Calculated properties

| crystal | space group | system | functional | remark | result |
|---|---|---|---|---|---|
| polar Pca2₁ HfO2 containing In on 6.25% of cation sites together with compensating O-site vacancies on 1.56% of O sites | - | biaxially strained (+2%) (111) film, single Hf30In2O63 SQS, coherent polarization reversal by exchange of the polar and nonpolar spacer layers | DFT (r2SCAN) | the same calculation in r2SCAN+rVV10 missed its lab check; another path to the same state is lower; real films switch at far lower fields | intrinsic coercive field from the maximum slope of the switching path, forward 10.4 MV/cm; intrinsic Ec from the steepest slope of the path (backward) 11.9 MV/cm |
| α-cristobalite SiO2(101) surface with 4.9 single silanol groups per nm² | - | band of the torsion of OH bonded to Si (one mode per cell) at the reacting site before the step Hf-O-H* + ZnEt2 → Hf-O-ZnEt* + C2H6 (earlier: HfCl4 binds at O-H and loses Cl as HCl, then H2O replaces the grafted group's Cl with OH, releasing HCl (three times)), in-plane cell area of 1.6 nm² | rev-vdW-DF2 | such values missed their lab check in r2SCAN+rVV10 | ν̃_harm 798 cm-1 |
| amorphous indium zinc oxide with an atomic In:Zn ratio of 1:2 | - | O atom (bonded to 3 In; 2.44 Å from the defect) at interstitial H (charge -1; as a hydroxyl; nearest metals Zn at 2.3 Å, Zn at 2.4 Å, In at 2.8 Å, Zn at 3.0 Å and In at 3.0 Å) | HSE06 on r2SCAN geometries | such values missed their lab check; a learned potential made the glass; it may ionize in a larger cell; metals trap two of the electrons, and in HSE06 such forms are almost never as stable as charge +1 | C_Q (e²qQ/h) of ¹⁷O 6.05 MHz |
| zinc-blende GeSi | F-43m | interstitial Cr, ordered model, charge +1, 5 unpaired electrons, no free-carrier scattering | HSE06 (partly with r2SCAN force constants) + T-matrix and Boltzmann transport | the same calculation in r2SCAN missed its lab check on dopants that give free carriers; leaves out scattering by the defect's spin or reorientation; the real, disordered material conducts heat much less well | lattice thermal conductivity κL (300 K, 1e17 defects/cm³) 133 W/m·K; κph (T = 300 K, n_def = 1 × 10¹⁸ cm⁻³) 130 W/m·K; phononic thermal conductivity at 300 K with 1 × 10¹⁹ defects per cubic centimetre 114 W/m·K; 300 K lattice thermal conductivity at a defect density of 1E20 cm-3 65.8 W/m·K; phononic thermal conductivity at 300 K with 1 × 10²¹ defects per cubic centimetre 26.7 W/m·K |